KTlGa2Te3 [C2/m]
functional: r2SCAN+rVV10
bulk elastic modulus: 23 GPa

Nb3Mo2TcAl2 [C2]
functional: r²SCAN
bulk elastic modulus: 206 GPa

ZnHfF6 [R-3]
functional: r²SCAN
bulk elastic modulus: 13 GPa

MnAg3 [I4/mmm]
functional: r²SCAN
bulk elastic modulus: 101 GPa

Tb2Ir2Ge [C2/c]
functional: r²SCAN
bulk elastic modulus: 128 GPa

W2Re4B3 [Ima2]
functional: r2SCAN+rVV10
bulk elastic modulus: 391 GPa

Ti12Ir2PtSi [Fm-3]
functional: r²SCAN
bulk elastic modulus: 159 GPa

cerium monocarbide (CeC) [Fm-3m]
functional: r²SCAN
bulk elastic modulus: 122 GPa

calcium ferrite-type CaAl2O4 [Pnma]
functional: r²SCAN
bulk elastic modulus: 205 GPa

Ag3Cu8AuO6 [P-1]
functional: r2SCAN+U
bulk elastic modulus: 89 GPa

KBeAs [P63/mmc]
functional: r2SCAN+rVV10
bulk elastic modulus: 44 GPa

Lu3O4F [C2]
functional: r²SCAN
bulk elastic modulus: 125 GPa

Mn3Ni2Zn [C2/m]
functional: r²SCAN
bulk elastic modulus: 126 GPa

GaAlS2 [C2/c]
functional: r²SCAN
bulk elastic modulus: 18 GPa

ScCoC2 [P4/nmm]
functional: r²SCAN
bulk elastic modulus: 216 GPa

wurtzite-kesterite AZTS
functional: r²SCAN
bulk elastic modulus: 61 GPa

AgCdBeInTe4 [I-4]
functional: r²SCAN
bulk elastic modulus: 45 GPa

IrGe4 [P3121]
functional: r²SCAN
bulk elastic modulus: 123 GPa

V2Mn3Ge3 [P63/mcm]
functional: r²SCAN
bulk elastic modulus: 120 GPa

MgHf2N3 [P-3m1]
functional: r²SCAN
bulk elastic modulus: 220 GPa

Y14N9S5 [R-3m]
functional: r²SCAN
bulk elastic modulus: 136 GPa

BeW6O12 [R3]
functional: r²SCAN
bulk elastic modulus: 153 GPa

NaCd2InS4 [I-42m]
functional: r²SCAN
bulk elastic modulus: 49 GPa

RuGaAl [Fdd2]
functional: r²SCAN
bulk elastic modulus: 184 GPa